Computed values

Compound  Space group  System  Functional  N(E) within ~0.4 eV of E$_{F}$ [states/eV per atom]
Ge$_{3}$Si$_{3}$C$_{2}$  P3m1  neutral V$_{\mathrm{C}}$ (next to 3 Ge and 1 Si), 32 atoms per supercell  DFT (PBE)  0.173